DFT results

1. tetragonal La5Zn4Ga (P4/mmm, no. 123): DFT (r2SCAN) bare plasma frequency ω_pl 3.63 eV, Fermi velocity v_F (rms) 3.77 ×10⁵ m/s, ρ·λ 16.9 ×10⁻¹⁶ Ω m², smallest intraband plasma frequency 2.99 eV, plasma frequency along the direction where it is highest 3.91 eV, ρ × λ (best axis) 14.4 ×10⁻¹⁶ Ω m²
2. tetragonal BiCoIrO6 (P4_2nm, no. 102): hybrid DFT (HSE06) magnitude of the largest Co magnetic moment within atomic spheres 2.58 μ_B, magnitude of the largest Ir magnetic moment within atomic spheres 0.85 μ_B, magnitude of the largest O magnetic moment within atomic spheres 0.12 μ_B
3. monoclinic Li4NiWO6 (C2, no. 5): hybrid DFT (HSE06) theoretical direct band gap 3.99 eV, theoretical electronic band gap E_g with SOC included 3.87 eV
4. triclinic Na6VF12 (P-1, no. 2): hybrid DFT (HSE06) theoretical band gap E_g 2.5 eV
5. monoclinic KFe2(HSeO3)(SeO3)3 (P2, no. 3): r2SCAN+U ratio of bulk modulus to shear modulus 1.71, v_l 4.49 km/s, v_t 2.58 km/s, mean sound velocity v_m 2.86 km/s, θ_D 353 K, minimum lattice thermal conductivity 0.92 W/(m·K)
6. orthorhombic ordered Hf0.5Ti0.5Cu2 (Cmmm, no. 65): DFT (r2SCAN) abs(m_spin) on Ti (SOC) 0.67 μ_B
7. Ca2YAu3 (Cmmm): DFT (r2SCAN) bulk modulus K 66 GPa
8. tetragonal AcSbOS2 (P4/nmm, no. 129): r2SCAN+rVV10 electron DOS effective mass 1.1 m_0, effective density of states for electrons at T = 300 K 3.1e+19 cm⁻³, splitting between the lowest and second-lowest conduction bands 0.00 eV, hole effective mass m_p* 0.13 m_0, m_h* (DOS) 0.84 m_0, VB effective density of states at 300 K 1.9e+19 cm⁻³
9. orthorhombic Ba2PoF8 (Imm2, no. 44): r2SCAN + spin-orbit coupling SOC-induced valence-band spin splitting 7 meV, conduction-electron spin splitting 20 meV, linear spin-splitting coefficient of the conduction band 0.23 eV Å
10. monoclinic ordered Ba3AuI1.5Br0.5 (C2/m, no. 12): r2SCAN+rVV10 atomic volume 41 Å^3/atom
11. monoclinic Ca3NiC4 (C2/m, no. 12): DFT (r2SCAN) worst-axis ρ_0λ 33.9 ×10⁻¹⁶ Ω m²
12. triclinic BaCrPuN4 (P-1, no. 2): DFT (r2SCAN) hole effective mass at 10° from the normal to the ac plane 2.9 m_0, m_h* at 19° from [10−1] 6.1 m_0, hole effective mass m_h* at 20° from [100] 7.4 m_0
13. HfIr3Zn2 (Cmmm): DFT (r2SCAN) imaginary part of the dielectric constant due to interband transitions at 3 eV 15, imaginary part of the dielectric constant due to interband transitions at 5 eV 12
14. V2Ni9Pt (P4/mmm): DFT (r2SCAN) real dielectric function ε_1(633 nm) -12, optical dielectric constant (imaginary part, 633 nm) 42
15. trigonal TiTa3Al2C2 (P3m1, no. 156): DFT (r2SCAN) Ti-3d N(E_F) per eV per Ti atom 0.77, Ta-5d N(E_F) per eV per Ta atom 0.47, Al-3p N(E_F) per eV per Al atom 0.12, C-2p N(E_F) per eV per C atom 0.061
16. monoclinic C20H19Br (Pc, no. 7): r2SCAN+rVV10 shifted to the HSE06 gap photon energy at which the direct absorption coefficient reaches 1 μm⁻¹ 3.88 eV, theoretical offset of the absorption onset above the band gap 0.05 eV, photon energy at which the direct absorption coefficient reaches 10 μm⁻¹ 4.08 eV, α at 589 nm (direct transitions only) 0.00 per μm, theoretical maximum power conversion efficiency of a 0.5 μm thick solar cell from direct absorption 0.1 %
17. monoclinic K2PtIn2O6 (C2/m, no. 12): DFT (r2SCAN) theoretical band gap E_g 2.7 eV
18. monoclinic Ba8Ag2Au (C2/m, no. 12): DFT (r2SCAN) total spin magnetic moment with spin-orbit coupling 0.67 μB per formula unit
19. monoclinic Sc6P3TeS2 (C2/m, no. 12): DFT (r2SCAN) C_abs/V of a small sphere in water (400–700 nm) 13 μm²/μm³, C_abs/V of a small sphere in water (700–1350 nm) 16 μm²/μm³
20. hexagonal AuInS2 (P6_3/mmc, no. 194): hybrid DFT (HSE06) theoretical direct band gap 2.06 eV, theoretical electronic band gap E_g with SOC included 1.81 eV, theoretical minimum vertical band gap in the presence of SOC 1.96 eV
21. MgAg2Ga6 (P6/mmm): DFT (r2SCAN) real dielectric function ε_1(633 nm) -40, optical dielectric constant (imaginary part, 633 nm) 17
22. Cs2LiLuAs2 (Ibam): r2SCAN+rVV10 Li quadrupolar coupling magnitude 0.094 MHz, highest pure quadrupole resonance frequency of lithium 0.048 MHz, zz component of the Lu electric-field-gradient tensor in its principal axis system 15.4 ×10²¹ V/m², asymmetry parameter of the electric field gradient at Lu 0.78, Lu quadrupolar coupling magnitude 1297 MHz, highest pure quadrupole resonance frequency of lutetium 260 MHz
23. Ti4TaNi5Sn5 (R3m): DFT (r2SCAN) elastic stiffness constant C11 244 GPa, elastic stiffness constant C12 90.5 GPa, elastic stiffness constant C13 92.7 GPa, elastic stiffness constant C33 241 GPa, elastic stiffness constant C44 79.7 GPa, elastic stiffness constant C14 4.4 GPa
24. GdCBr (C2/m): hybrid DFT (HSE06) theoretical band gap E_g 0.0 eV